Simulation summary

a-Ga₂O₃, Ga atom (bonded to 5 O at 1.79 to 2.13 Å), undefected host, quenched structure no. 7 by r²SCAN (remark: such values missed their lab check; a learned potential made the glass) => ⁷¹Ga QCC (C_Q) -32.7 MHz, asymmetry η_Q of the quadrupole coupling tensor 0.47
amorphous Ga-Zn oxide (Ga:Zn = 5:1), Ga atom (bonded to 5 O; 2.96 Å from the defect) at an O vacancy (charge +2; the missing O was bonded to 3 Ga and 1 Zn; nearest metals Ga at 1.9 Å, Ga at 2.3 Å, Zn at 2.5 Å, Ga at 2.8 Å and Ga at 3.0 Å) by LAK on r²SCAN geometries (remark: such values missed their lab check; a learned potential made the glass; includes a lasting rearrangement of the glass) => ⁷¹Ga QCC (C_Q) -14.3 MHz
amorphous In-Ga-Zn oxide (In:Ga:Zn = 1:3:6), Ga atom (bonded to 4 O; 3.00 Å from the defect) at an O vacancy (charge +2; the missing O was bonded to 1 Ga and 2 Zn; nearest metals Zn at 2.3 Å, Zn at 2.4 Å, Ga at 2.5 Å, Zn at 2.9 Å and Ga at 3.0 Å) by LAK on r²SCAN geometries (remark: such values missed their lab check; a learned potential made the glass) => ⁷¹Ga QCC (C_Q) -14.8 MHz
amorphous In-Ga-Zn oxide (In:Ga:Zn = 2:3:1), Ga atom (bonded to 4 O at 1.82 to 1.87 Å) (the lower in coupling of 2 such), defect-free, quenched sample 5 by r²SCAN (remark: such values missed their lab check; a learned potential made the glass) => ⁷¹Ga QCC (C_Q) -11.0 MHz, asymmetry η_Q of the quadrupole coupling tensor 0.80
amorphous indium-gallium oxide (1:5 In:Ga), Ga atom (bonded to 4 O at 1.81 to 1.89 Å) (the lower in coupling of 2 such), undefected host, quenched structure no. 4 by r²SCAN (remark: such values missed their lab check; a learned potential made the glass) => ⁷¹Ga QCC (C_Q) 17.7 MHz, asymmetry η_Q of the quadrupole coupling tensor 0.52
amorphous gallium-zinc oxide (2:1 Ga:Zn), Ga atom (bonded to 4 O; 2.69 Å from the defect) at an O vacancy (charge 0; the missing O was bonded to 3 Ga; nearest metals Ga at 1.4 Å, Ga at 1.9 Å, Ga at 2.7 Å, Zn at 3.2 Å and Ga at 3.5 Å) by HSE06 on r²SCAN geometries (remark: such values missed their lab check; a learned potential made the glass) => ⁷¹Ga QCC (C_Q) 44.3 MHz
amorphous In-Ga-Zn oxide (In:Ga:Zn = 1:4:1), Ga atom (neighbours O at 1.83, 1.85, 1.87 and 1.91 Å; nearest metal Ga at 3.19 Å; 2.42 Å from the defect) at interstitial H (charge +1; as a hydroxyl; nearest metals Ga at 2.3 Å, Zn at 2.3 Å, Ga at 2.4 Å, Ga at 2.5 Å and In at 2.8 Å) by r²SCAN (remark: such values missed their lab check; a learned potential made the glass) => ⁷¹Ga QCC (C_Q) 19.6 MHz, asymmetry η_Q of the quadrupole coupling tensor 0.56
amorphous In-Ga oxide (In:Ga = 1:2), Ga atom (bonded to 4 O; 3.18 Å from the defect) at an O vacancy holding one H (charge -1; as H on metal; the missing O was bonded to 1 In and 2 Ga; nearest metals Ga at 1.6 Å, In at 1.7 Å, Ga at 2.1 Å, Ga at 3.2 Å and Ga at 3.8 Å) by r²SCAN (remark: such values missed their lab check; a learned potential made the glass; metals trap two of the electrons, and in HSE06 such forms are almost never as stable as charge +1) => ⁷¹Ga QCC (C_Q) -12.1 MHz, asymmetry η_Q of the quadrupole coupling tensor 0.21
amorphous In-Ga-Zn oxide (In:Ga:Zn = 3:2:1), Ga atom (neighbours O at 1.84, 1.84 and 1.88 Å; H at 1.65 Å; nearest metal In at 3.18 Å; 1.65 Å from the defect) at an O vacancy holding two H (charge 0; as two H on metals; the missing O was bonded to 2 In, 1 Ga and 1 Zn; nearest metals Zn at 1.7 Å, Ga at 2.0 Å, In at 2.8 Å, In at 2.8 Å and In at 3.2 Å) by r²SCAN (remark: such values missed their lab check; a learned potential made the glass; includes a lasting rearrangement of the glass; the sign means little, as η is near 1) => ⁷¹Ga QCC (C_Q) -11.0 MHz, asymmetry η_Q of the quadrupole coupling tensor 0.87
amorphous multicomponent oxide with In, Ga and Zn cations in a mole ratio of 1:2:1, Ga atom (bonded to 4 O at 1.82 to 1.93 Å) (the lower in coupling of 2 such), undefected host, quenched structure no. 7 by HSE06 on r²SCAN geometries (remark: such values missed their lab check; a learned potential made the glass) => ⁷¹Ga QCC (C_Q) -11.4 MHz
amorphous multicomponent oxide with In, Ga and Zn cations in a mole ratio of 1:3:2, Ga atom (bonded to 4 O at 1.86 to 1.94 Å), undefected host, quenched structure no. 6 by HSE06 on r²SCAN geometries (remark: such values missed their lab check; a learned potential made the glass) => ⁷¹Ga QCC (C_Q) 26.3 MHz
amorphous gallium-zinc oxide (1:1 Ga:Zn), Ga atom (bonded to 4 O at 1.81 to 1.90 Å) (the higher in coupling of 2 such), undefected host, quenched structure no. 4 by HSE06 on r²SCAN geometries (remark: such values missed their lab check; a learned potential made the glass) => ⁷¹Ga QCC (C_Q) 19.7 MHz